DFT results

With r2SCAN+rVV10, we obtain for the yttrium indium selenide YInSe3 (space group #160) a volume of 29 Å³ per atom.